Task: estimate the DFT-r2SCAN result for Au₃GaSn [P2₁/m, #11].
Answer: field gradient Vzz (Ga) 6.27 ×10²¹ V/m², field gradient's asymmetry (Ga) 0.03, quadrupole coupling size (Ga) 25.9 MHz, highest NQR line (Ga) 13.0 MHz, field gradient Vzz (Sn) 4.85 ×10²¹ V/m² and field gradient's asymmetry (Sn) 0.60